First-principles data

Calculations on a two-dimensional (2D) nanosheet of MoSnS3Se [#12] (2L) with hybrid DFT (HSE06) yield an E_vac − EF of 6.09 eV. Calculations on PtU(11-20) [#166] (5.7 Å thick film) with hybrid DFT (HSE06) yield an E_vac − EF of 3.48 eV. With DFT (PBEsol), we obtain for Ti3WO8(001) [#71] (10.0 Å thick film) (remark: doubtful) an E_vac − EF of 4.38 eV. With BEEF-vdW, we obtain for Pt5Ge(110) [#12] (13.4 Å thick film) an E_vac − EF of 5.56 eV. Calculations on InPd8(110) [#139] (11.8 Å thick film) with BEEF-vdW yield an E_vac − EF of 5.19 eV. With hybrid DFT (HSE06), we obtain for Al2Pt3Nb(101) [#123] (10.9 Å thick film) an E_vac − EF of 4.50 eV. With DFT (r2SCAN), we obtain for a (10-10) surface slab of CuTi6Te2 (about 12 Å thick, orientation given in the ordered crystal's axes, with hafnium in place of the outermost titanium) (remark: doubtful) an E_vac − EF of 3.60 eV. Calculations on a (101) surface slab of CoCaSb2 (about 8 Å thick, orientation given in the ordered crystal's axes, with tin in place of the outermost antimony) with DFT (r2SCAN) yield an E_vac − EF of 3.89 eV. With TM, we obtain for a (100) surface slab of InAg5Au4 (about 7 Å thick, orientation given in the ordered crystal's axes, with platinum in place of the outermost silver) (remark: doubtful) an E_vac − EF of 4.97 eV. Calculations on arsenic substituting for sulfur (As_S) in a sheet of hafnium disulfide (1/24 substitution) with DFT (r2SCAN) yield an E_vac − EF of 6.46 eV. With hybrid DFT (HSE06), we obtain for beta1-trinickel silicide(311) (7.3 Å thick film) an E_vac − EF of 4.66 eV. With DFT (LDA), we obtain for a (001) surface slab of NiYMg2 (thickness ≈ 12 Å, indices referred to the ordered cell) an E_vac − EF of 3.37 eV.